First-principles data

ThVO4F (Cmce, No. 64) was studied in r2SCAN, where its density ρ equals 5.33 g/cm^3, its decomposition energy ΔEd (compound minus competing phases) equals -30 meV per atom and its energy of cohesion equals 6.71 eV atom⁻¹.